Calculated properties

With PBEsol, we obtain for neutral interstitial H (Hᵢ) in cubic Al₃InSb₄ in P4̄3m (32-atom cell, from the pure elements) a ΔE_f of 1.2 eV.